First-principles data

crystal  case  method  remark  result
trisilylamine adsorbed on bare cubic TaN(100), distorted  not dissociated, surface concentration 0.65E14 cm-2  r2SCAN+rVV10  this method missed its lab check; the thin slab distorts; the surface is metastable, as it has a lower form; at best metastable, as a reacted form is lower in r2SCAN+rVV10; a bond of the surface opens  Ead (negative values indicate attraction to the surface) -2.79 eV
CF4 adsorbed on the clean α-Al2O3(0001) surface  not dissociated, surface concentration 0.73E14 cm-2  HSE06-D3//r2SCAN+rVV10  not checked against measurements  Ead (negative values indicate attraction to the surface) -0.34 eV
acetylacetone (enol) adsorbed on bare NiSi(010), in the setting Pnma, whose b is the shortest axis  not dissociated, surface concentration 0.89E14 cm-2  vdW-DF2  not checked against measurements; the thin slab distorts; the surface is metastable, as it has a lower form  Ead (negative values indicate attraction to the surface) -0.85 eV
benzaldehyde adsorbed on Si0.5Ge0.5(100)-(2×1), with one H on each dimer atom  coverage 0.82 per nm², intact  ωB97M-V//r2SCAN+rVV10  not checked against measurements; one random arrangement of the alloy; at best metastable, as a reacted form is lower in r2SCAN+rVV10  Ead (negative values indicate attraction to the surface) -0.54 eV
H2 adsorbed on Ru(0001) precovered with 2.0 tmm per nm²  1.02 nm² cell, tmm: trimethylenemethane  r2SCAN+rVV10//rev-vdW-DF2  the same calculation in rev-vdW-DF2 missed its lab check on clean surfaces  adsorption energy, with more negative values meaning stronger binding -0.57 eV
SiH4 adsorbed on β-Si3N4(0001) carrying 6.0 F atoms and 6.0 NH groups per square nanometre  not dissociated, surface concentration 0.67E14 cm-2  HSE06-D3//r2SCAN+rVV10  not checked against measurements  Ead (negative values indicate attraction to the surface) -0.31 eV
CH2F2 adsorbed on Si(100)-(2×1), with one OH and one H on each dimer, and every OH on the same side of the row  coverage 0.85 per nm², intact  r2SCAN+rVV10  not checked against measurements  Ead (negative values indicate attraction to the surface) -0.35 eV
Ti(NMe2)4 adsorbed on hydroxylated anatase TiO2(001), with 4.7 terminal OH per nm²  coverage 0.78 per nm², intact  RPBE-D3//r2SCAN+rVV10  not checked against measurements; the real surface's reconstruction is left out; at best metastable, as a reacted form is lower in r2SCAN+rVV10  Ead (negative values indicate attraction to the surface) -1.11 eV